Task: estimate the r²SCANh result for monoclinic Zn₁₆GeSi₁₅As₁₆P₁₆ (C2).
Answer: total magnetic moment per atom 0.00 μB per atom